| Crystal | Symmetry | Case | Functional | Remark | Substitution energy E_sub [eV] |
|---|---|---|---|---|---|
| wurtzite GaP | P63mc | Cu substituting for Ga, 1 in 18 | DFT (LDA) | doubtful: it includes the strain energy of another functional's geometry | 1.66 |